Simulation summary

compound  symmetry  system  method  result
hexagonal HfB₂  -  point defect Li_Hf, 1 in every 8 substituted  HISS  density of electronic states g(E) within roughly 0.4 eV on either side of the Fermi level 0.106 states/eV per atom
Mg₃Y₃AuAgCu  #143  neutral point defect Ag_Mg, 27-atom simulation cell  hybrid DFT (HSE06)  density of electronic states g(E) within roughly 0.4 eV on either side of the Fermi level 0.657 states/eV per atom
SrPd₂P₄  #139  -  vdW-DF-C09  density of electronic states g(E) within roughly 0.4 eV on either side of the Fermi level 0.236 states/eV per atom; GH 30.57 GPa; E_VRH 83.29 GPa; elastic constant C11 175.3 GPa; elastic constant C12 52.25 GPa; elastic constant C13 77.38 GPa
WC-type NbN  P-6m2  Cd substituting for Nb, 1 in 18  hybrid DFT (HSE06)  density of electronic states g(E) within roughly 0.4 eV on either side of the Fermi level 0.138 states/eV per atom
LaScCu₂Ni₂  #164  -  WC  density of electronic states g(E) within roughly 0.4 eV on either side of the Fermi level 0.671 states/eV per atom
ZrIr₂Pd  #123  neutral point defect Ir_Zr, 32-atom simulation cell  DFT (PBEsol)  density of electronic states g(E) within roughly 0.4 eV on either side of the Fermi level 0.854 states/eV per atom
Ta₂GaC MAX phase  -  point defect Au_Ga, 1 in every 8 substituted  optB86b-vdW  density of electronic states g(E) within roughly 0.4 eV on either side of the Fermi level 0.371 states/eV per atom
Ti₆PdSn  #200  neutral point defect Va_Sn, 32-atom simulation cell  hybrid DFT (HSE06)  density of electronic states g(E) within roughly 0.4 eV on either side of the Fermi level 0.733 states/eV per atom